DFT results

otherwise clean Si(001)-2×1, with one Ge atom in the nearest like top site that isn't bonded to the site, reaction H* + H* → H2(g) (recombinative desorption) at the two atoms of one dimer (Si-H and Si-H), 2.36 nm² cell
functional: transition-state theory on r2SCAN+rVV10
remark: this method missed its lab check on barriers
log10 k (k in s⁻¹) at 400 °C: -4.4
log10 k (k in s⁻¹) at 600 °C: -0.3
log10 k (k in s⁻¹) at 800 °C: 2.3
log10 k (k in s⁻¹) at 1000 °C: 4.1

Si(111), with one H on each top Si atom, etch step (*Si)GeBr3 + HF(g) + H2O(g) → *SiH + GeBr3F(g) + H2O(g) (HF breaking the last Ge-Si back bond, with H2O as the proton's relay), 1.15 nm² cell
functional: transition-state theory on HSE06-D3(BJ)//r2SCAN+rVV10 with a ωB97M-V cluster correction
remark: r2SCAN+rVV10 missed its lab check on barriers
base-10 logarithm of the first-order rate constant in s⁻¹ for reaction of the adsorbed reactant at 25 °C: -39.8
base-10 logarithm of the first-order rate constant in s⁻¹ for reaction of the adsorbed reactant at 250 °C: -18.1
base-10 logarithm of the first-order rate constant in s⁻¹ for reaction of the adsorbed reactant at 600 °C: -6.5